crystal & case & functional & remark & initial-state adsorption energy E_ads (negative values indicate binding) [eV] & ΔE_rxn (separated reactants → product) [eV] \\
\hline
Si(100)-(2×1):F with one F on each dimer atom & etch step (*Ge)2SiF2 + HF(g) → (*Ge)SiF3 + *GeH (HF breaking the Si-Ge back bond; once the site has reacted with 1 F2; Ge in place of two of the site's Si neighbours), 1.18 nm² surface cell & ωB97M-V//r2SCAN+rVV10 & not checked against measurements & -0.35 & -1.14 \\